At the r²SCAN level, an additional nickel atom in the amorphous MgAl2O4 matrix (in charge state +1, mean value across supercells) (remark: a learned potential made the glass) shows a Bader charge of Ni (at the start of migration) of 0.66 e, a net spin moment (at the start of migration) of 1 μB, a distance from Ni to its nearest atom (at the start of migration) of 2.00 Å and a strain energy of the glass (at the start of migration) of 0.80 eV.
According to r²SCAN, interstitial Ni in MoP (space group P-6m2) has a Bader charge of Ni of -0.48 e, a magnetic moment of Ni of 0 μB, a relaxation volume of 11.7 Å³, a shortest Ni-P distance of 2.04 Å and a shortest Ni-Mo distance of 2.54 Å.
At the r²SCAN level, an additional nickel atom in the amorphous As2Se3 matrix (q = +3, average of the lowest-energy sites of the cells) (remark: a learned potential made the glass; charge or spin leaves the guest in some cells; the guest binds to a flaw of the glass in some cells) shows a Bader charge of Ni of 0.56 e and a net spin moment of 1 μB.
According to r²SCAN, an extra Ni atom in OSG (SiCOH) with a methyl group on every Si (in charge state 0, mean value across supercells) (remark: the glass is a bond-switching model) has a Bader charge of Ni (at the start of migration) of 0.13 e, a net spin moment (at the start of migration) of 0.0 μB, a distance from Ni to its nearest atom (at the start of migration) of 1.72 Å and a strain energy of the glass (at the start of migration) of 3.99 eV.
According to r2SCAN on r2SCAN+rVV10 geometries, a Ni atom (in C3NiO3; bonded to 3 C, and to O of the surface) of the adsorbed product of the step Ni(CO)4 → Ni(CO)3* + CO on hydroxylated α-Al2O3(0001), with 15.3 bridging OH per nm² (coverage 0.73 per nm²) (remark: the product may have lower forms) has a Bader charge of Ni (ground state) of 0.57 e, a Bader charge of Ni (with the core hole, counting its charge) of 0.68 e and an adsorbate's gain of Bader electrons with the core hole (which overstates the charge transfer) of 0.14.
According to r²SCAN, an additional nickel atom in the amorphous AlN matrix (q = +2, average of the lowest-energy sites of the cells) (remark: a learned potential made the glass) has a Bader charge of Ni of 0.59 e and a net spin moment of 0.0 μB.
At the r²SCAN level, an additional nickel atom in the amorphous GeO2 matrix (q = -1, average of the lowest-energy sites of the cells) (remark: a learned potential made the glass; charge or spin leaves the guest in some cells) shows a Bader charge of Ni of 0.95 e and a net spin moment of 1 μB.